When Cr diffusing by the vacancy mechanism in RuAl (ruthenium aluminide) (Pm-3m) (on Ru's site, paired with a vacancy of Ru) is calculated with RPBE on r2SCAN geometries (remark: not checked against measurements), the solute-vacancy binding energy (positive if they attract) is 0.04 eV.

We ran r2SCAN on Pt diffusing by the vacancy mechanism in NbC (niobium carbide) (Fm-3m) (on Nb's site, paired with a vacancy of Nb) (remark: this method missed its lab check) and found that its activation energy of diffusion at a fixed vacancy concentration is 3.56 eV.